Calculated properties

formula & symmetry & functional & volume magnetization μ$_{0M}$ [T] & degree of spin polarisation at the Fermi energy [%] & observed \\
\hline
Co & No. 191 & DFT (r2SCAN) & 1.92 & -65 & Co (P63/mmc): saturation magnetisation 1.817 T (low-temperature limit) \\